Compound	Symmetry	Theory	Result
ScHfC	Pmmn	r²SCAN	volume-specific absorption cross-section σ_abs/V of a small sphere in H₂O (400–700 nm) 22 μm²/μm³; volume-specific absorption cross-section σ_abs/V of a small sphere in H₂O (700–1350 nm) 7.0 μm²/μm³
Hf3Ru4Zn	P4/mmm	r²SCAN	first-neighbor distance r(Ru–Zn) 2.67 Å; first-neighbor distance r(Hf–Ru) 2.73 Å
orthorhombic NH₄CH₂NS₂	Pca2₁	r2SCAN+rVV10	electron occupation of the 3p subshell per sulfur atom 4.5; S 3p-band center vs. VBM (occupied states) -1.67 eV
cubic Fe4 Mn1 Sc1	F4̄3m	r²SCAN	minimum Fe–Fe interatomic distance 2.46 Å; first-neighbor distance r(Mn–Fe) 2.88 Å; first-neighbor distance r(Sc–Fe) 2.88 Å
monoclinic Au8 Ge2 Zn1	C2/m	r²SCAN	mean net atomic charge of Au from Bader analysis -0.23 e; mean net atomic charge of Zn from Bader analysis 0.69 e; mean net atomic charge of Ge from Bader analysis 0.57 e
Ba2Mg6Ag3	P-62m	r²SCAN	cell volume per atom 28 Å³ per atom
tetragonal Fe1 Ir4 Rh2 Ru1	P4/mmm	r²SCAN	electron occupation of the 5d subshell per iridium atom 7.9; iridium 5d band centre (filled states only, Fermi level at zero) -3.63 eV
trigonal In1 O6 Te1 Y1	P3̄1c	r²SCAN	elastic stiffness C11 281 GPa; elastic stiffness C12 135 GPa; elastic stiffness C13 101 GPa; elastic stiffness C33 165 GPa; elastic stiffness C44 84.3 GPa; elastic stiffness C15 16.7 GPa